{"compound": "LaRuSi3", "space_group": "I4mm", "method": "r2SCAN meta-GGA", "remark": "the crystal is unstable", "reaction energy for releasing solid La [eV per La atom]": 1.79}